Simulation summary

crystal & space group & case & theory & remark & result \\
\hline
YCu2BiO2Se2 & P4mm & La substituting for Y, 1 in 4 & DFT-HSE06 & doubtful: it includes the strain energy of another functional's geometry & substitution energy -0.04 eV \\
Au & - & Sc(Au) defect, 1/27 substitution & v2-sregTM & - & density of states within about 0.4 eV of the Fermi level 0.337 states/eV per atom \\
LaNiGa3 & I-4m2 & (100) surface, 4.2 Å film & DFT-HSE06 & - & theoretical band gap 0.00 eV \\
Co₄Ru₂NiPdCu₆ & No. 38 & - & DFT-r2SCAN & - & magnetic moment 0.62 μB per atom \\